With HLE16, we obtain for GeMg2O4 (space group Imma, no. 74) an average electron effective mass of 0.45 mₑ.
With r2SCAN, we obtain for Cd3MgS2Se2 (space group R3m, no. 160) an average electron effective mass of 0.16 mₑ.
With PBEsol, we obtain for CdCsP (space group P4/nmm, no. 129) an average electron effective mass of 0.26 mₑ.
With rVV10, we obtain for GaGe3H12N (space group R3m, no. 160) an average electron effective mass of 0.41 mₑ.